First-principles data

Calculations on Fe3PtNi8 [C2/m] with MACE-MPA-0 (machine-learned potential) yield a lowest optical phonon at the zone centre (negative if imaginary) of 102.4 cm⁻¹.